First-principles data

According to r²SCAN+rVV10, K$_{2}$Ba$_{3}$Hf$_{2}$O$_{5}$ClF$_{5}$ in P4/nmm has a smallest energy separation to the next band among states near the valence band maximum of 0.00 eV, a smallest principal effective mass of holes of 1.16 m_0, a magnitude of the exchange splitting of the valence band edge of 0.00 eV and a VB1–VB2 splitting at the VBM of 0.00 eV.